First-principles data

reaction Rh(acac)(cod)* → Rh(cyclo[CH2CH2CHCHCH2CHCHCH])(acac)* + H* on Rh(211), acac: acetylacetonate, cod: 1,5-cyclooctadiene by rev-vdW-DF2 → q_Bader(ads) at the TS -0.45 e, zero-point vibrational energy correction to the forward reaction barrier -0.14 eV